- orthorhombic Hf₀.₅Zr₀.₅O₂ sandwiched between W(001) electrodes with 6.0 additional O atoms/nm², W atom (bonded to 1 O at 1.85 Å and 7 W at 2.62 to 3.23 Å; 3.1 Å from the defect's centre; in the electrode's outer plane that the polarization points away from) at F on O's site (1.9 Å into the orthorhombic Hf0.5Zr0.5O2 from the electrode's outer plane that the polarization points away from) in a stack: r2SCAN ΔSCF (remark: atoms' shifts narrowly missed their lab check; one small model of the interface; the stack has a lower, rebuilt form) core-level W 4f binding-energy shift (relative to the same atom without the defect) -0.24 eV
- 2H-WSe₂, substitutional Cl on the Se site paired with substitutional Cl on the Se site, 2H polytype, at the measured lattice, charge 0, atom: W with 2 Cl at 2.52 to 2.53 Å, 4 Se at 2.55 Å and 2 W at 2.92 Å, 2.5 Å from the defect: HSE06 ΔSCF on r2SCAN geometries (remark: such values missed their lab check, which had only other elements) core-level W 4f binding-energy shift (relative to the perfect crystal) 0.31 eV
- ordered Hf₀.₅Zr₀.₅O₂ (Pc, #7), Hf vacancy paired with substitutional W on the Hf site, polar orthorhombic phase, Hf and Zr in alternate (001) planes, charge -2, atom: W with 7 O at 1.77 to 2.23 Å, part of the defect: r2SCAN ΔSCF (remark: such values missed their lab check, which had only other elements) core-level W 4f binding-energy shift (relative to W on Hf's site at charge +2) -0.67 eV, initial-state part of the W 4f shift (relative to W on Hf's site at charge +2) -0.75 eV, final-state (screening) part of the W 4f shift (relative to W on Hf's site at charge +2) 0.08 eV
- 2H-WS₂, H at an interstitial site paired with H at an interstitial site, 2H polytype, at the measured lattice, charge 0, atom: W with 6 S at 2.38 to 2.41 Å, 4.7 Å from the defect: HSE06 ΔSCF on r2SCAN geometries (remark: such values missed their lab check, which had only other elements) core-level W 4f binding-energy shift (relative to the perfect crystal) -0.03 eV
- monoclinic HfO2(010) between W(110) electrodes with 5.6 more O per nm², W atom (bonded to 1 N at 1.97 Å, 1 O at 2.09 Å and 8 W at 2.75 to 3.29 Å; bonded to the added N; in the electrode's outer plane) at interstitial N (1.7 Å into the monoclinic HfO2(010) from the electrode's outer plane) in a stack: PBEsol ΔSCF on r2SCAN geometries (remark: atoms' shifts narrowly missed their lab check; one small model of the interface; atoms move off their sites) core-level W 4f binding-energy shift (relative to the same atom without the defect) 0.37 eV, initial-state part of the W 4f shift (relative to the same atom without the defect) 0.32 eV, final-state (screening) part of the W 4f shift (relative to the same atom without the defect) 0.05 eV
- W(110)/a-Al₂O₃/W(110) MIM structure with 6.2 added oxygen atoms per nm², W atom (bonded to 13 W at 2.71 to 3.23 Å and 1 Al at 2.73 Å; bonded to the added Al; 2.2 Å into the electrode from the electrode's outer plane) at Al on W's site (in the electrode's outer plane) in a stack: PBEsol ΔSCF on r2SCAN geometries (remark: atoms' shifts narrowly missed their lab check; one small model of the interface; the stack has a lower, rebuilt form; includes a wider rearrangement of the stack) core-level W 4f binding-energy shift (relative to the same atom without the defect) -0.16 eV, initial-state part of the W 4f shift (relative to the same atom without the defect) -0.13 eV, final-state (screening) part of the W 4f shift (relative to the same atom without the defect) -0.03 eV
- 1L WSe₂ covered by amorphous HfO₂, W atom (bonded to 6 Se at 2.51 to 2.53 Å; 3.2 Å into the monolayer WSe2 from the interface) in a stack: PBEsol ΔSCF on HSE06+D3(BJ) geometries (remark: atoms' shifts narrowly missed their lab check; one small model of the interface) core-level W 4f binding-energy shift (relative to the mean line inside the monolayer WSe2) 0.00 eV, initial-state part of the W 4f shift (relative to the mean line inside the monolayer WSe2) 0.00 eV, final-state (screening) part of the W 4f shift (relative to the mean line inside the monolayer WSe2) 0.00 eV
- amorphous Al2O3 on monolayer WSe2, W atom (bonded to 6 Se at 2.52 to 2.53 Å; 3.2 Å into the monolayer WSe2 from the interface) in a stack: PBEsol ΔSCF on HSE06+D3(BJ) geometries (remark: atoms' shifts narrowly missed their lab check; one small model of the interface) core-level W 4f binding-energy shift (relative to the mean line inside the monolayer WSe2) 0.01 eV, initial-state part of the W 4f shift (relative to the mean line inside the monolayer WSe2) 0.01 eV, final-state (screening) part of the W 4f shift (relative to the mean line inside the monolayer WSe2) 0.00 eV
- InGaZnO₄ (P2/m, #10), F at an interstitial site paired with substitutional W on the In site, Ga and Zn ordered in rows, charge +2, on the In site with 6 O at 2.17 to 2.23 Å, atom: W with 6 O at 1.75 to 2.09 Å, part of the defect: r2SCAN ΔSCF (remark: such values missed their lab check, which had only other elements; less sure, as charge may have moved towards the hole) core-level W 4f binding-energy shift (relative to W on Ga's site at charge +3) -0.74 eV, final-state (screening) part of the W 4f shift (relative to W on Ga's site at charge +3) -0.05 eV
- monoclinic HfO₂, Hf vacancy paired with substitutional W on the Hf site, charge -2, atom: W with 7 O at 1.77 to 2.29 Å, part of the defect: PBEsol ΔSCF on r2SCAN geometries (remark: such values missed their lab check, which had only other elements) core-level W 4f binding-energy shift (relative to W on Hf's site at charge +2) -1.08 eV
- bixbyite In₂O₃, O self-interstitial paired with substitutional W on the In site, charge +1, on the In site with 6 O at 2.13 to 2.23 Å, atom: W with 7 O at 1.84 to 2.30 Å, part of the defect: PBEsol ΔSCF on r2SCAN geometries (remark: such values missed their lab check, which had only other elements) core-level W 4f binding-energy shift (relative to W on In's site at charge +3) -0.81 eV